Formula; Symmetry; Functional; Result
SmAuIn; P-62m; r2SCAN; "G 37.6 GPa; Young modulus 99.1 GPa; Poisson ratio 0.32; density ρ 10.8 g/cm³; bulk modulus 90.1 GPa; universal anisotropy factor AU 1.8"
orthorhombic AgBi2CuSe4; Pmn21; r2SCAN+rVV10 shifted to the HSE06 gap; "refractive index along the a axis at 589 nm 3.83; b-axis refractive index at 589 nm 4.19; real part of the refractive index for E ∥ c at 589 nm 4.23"
rhombohedral Ba6W2ON6; R-3; r2SCAN + SOC; "spin-orbit-induced spin splitting in the valence band 0.00 meV; spin-splitting coefficient αVB 0.00 eV Å; conduction-band spin splitting 0.00 meV; linear spin-splitting coefficient of the conduction band 0.00 eV Å"
rhombohedral MgRh2RuO6; R3; r2SCAN; "mean atoms-in-molecules (AIM) basin volume for Mg 4.5 Å3; mean atoms-in-molecules (AIM) basin volume for Rh 11.9 Å3; mean atoms-in-molecules (AIM) basin volume for Ru 10.7 Å3; mean atoms-in-molecules (AIM) basin volume for O 11.0 Å3"
NdAgP4O12; P21/c; r2SCAN; "n-type DOS effective mass 0.62 mₑ; conduction-band effective DOS at 300 K 1.2e+19 per cm³; spacing of the two lowest CBs 0.46 eV; hole DOS mass mdh 22 mₑ; effective valence band density of states (300 K) 2.6e+21 per cm³; energy separation between the two highest valence bands 0.00 eV"
trigonal NaMn(SCN)3·3H2O; P-3; r2SCAN+rVV10; enthalpy of formation -0.61 eV per atom
Y2ScRh4Ge3; P-4m2; r2SCAN; "number of 4d electrons per yttrium atom in filled states 1.9; centre of gravity of the occupied Y 4d states with respect to the Fermi energy -2.55 eV; number of 3d electrons per scandium atom in filled states 1.8; centre of gravity of the occupied Sc 3d states with respect to the Fermi energy -2.36 eV; number of 4d electrons per rhodium atom in filled states 8.4; centre of gravity of the occupied Rh 4d states with respect to the Fermi energy -2.80 eV"
trigonal Ba3Y2ReO9; P-3m1; HSE06; calculated smallest direct gap 1.39 eV
tetragonal CoAl5; I4/mcm; r2SCAN; "optical absorption per unit volume of a small spherical particle in water between 400 and 700 nm 7.0 μm²/μm³; optical absorption per unit volume of a small spherical particle in water between 700 and 1350 nm 2.9 μm²/μm³"
monoclinic Na4MgGe2S6; C2; r2SCAN; CBM effective mass 1.00 mₑ
cubic BaCaB12; Fm-3m; r2SCAN; "imaginary part of the interband dielectric function at 3 eV 5.9; imaginary part of the interband dielectric function at 5 eV 8.3"
tetragonal Nb3VMn4; P4/mmm; r2SCAN; "plasma frequency 3.98 eV; √⟨v_F²⟩ 4.19 ×10⁵ m/s; figure of merit ρ0λ 14.2 ×10⁻¹⁶ Ω m²; lowest free-carrier plasma energy 3.09 eV; largest principal plasma frequency 4.35 eV; ρ × λ (best axis) 12.7 ×10⁻¹⁶ Ω m²"